First-principles data

| formula | symmetry | system | functional | result |
|---|---|---|---|---|
| Ba1 Cl1 N3 | P21/m | - | r2SCAN+rVV10 | static dielectric constant κ 7.4 |
| Na2MgSiS4 | C2 | - | r²SCAN | cell volume per atom 22.7 Å3/atom |
| Ga1 Ir3 Si1 Y1 | P-6m2 | element: Y | PBEsol, harmonic | lowest Γ-point optical phonon frequency (PBEsol, negative if imaginary) 41 1/cm; ω_max(Γ) (PBEsol, no NAC) 425 1/cm; min ωph(q) over cell-doubling q (PBEsol, < 0 if imaginary) -49 1/cm; GGA-PBEsol frequency of the leading phonon instability (negative, 0 if absent) -49 1/cm; upper edge of the PBEsol phonon spectrum 443 1/cm |
| In1 Li1 S2 | Cmmm | - | r²SCAN | magnetic moment per atom 0.00 μB/atom |
| Br1 N3 Rb2 | P4/mbm | - | HSE | calculated energy gap 5.23 eV |
| Li2FeGaTe4 | P-4m2 | - | r2SCAN+rVV10 | mass per unit volume 4.99 g/cm³; energy above the convex hull of competing phases 112 meV per atom; atomization energy per atom 3.15 eV atom⁻¹ |
| Nb2 O6 Th1 | C2/m | - | r²SCAN | cell volume per atom 14.1 Å3/atom |
| RaAg2Tl | Cmcm | - | r²SCAN | mass per unit volume 8.77 g/cm³; atomization energy per atom 2.53 eV atom⁻¹; electronic density of states at the Fermi level N(EF) 0.481 per eV per atom |